Computed values

[PBEsol] rock-salt PbTe (space group Fm-3m), Sb substitutional on Te (Sb_Te), 1 in 16: lattice constant a = 6.411 Å, mean distance from the doped site to its 6 nearest neighbours = 3.135 Å, change in volume per atom = -0.989 %
[PBE] karrooite (MgTi2O5) (space group Cmcm), (001) face, 5.0 Å film: ionization energy = 5.96 eV
[revPBE] BiSb3SeTe5 (space group Cm), (010) surface, 4.3 Å film (remark: doubtful: it includes the strain energy of another functional's geometry): surface energy = 0.08 J/m²
[PBE] ordered ZnSe0.4Te0.6 (space group R3m), (11-20) face, 4.3 Å film: mean distance to the nearest neighbour = 2.501 Å, distance between the film's outermost nuclei = 2.782 Å, shortest distance between two atoms = 2.400 Å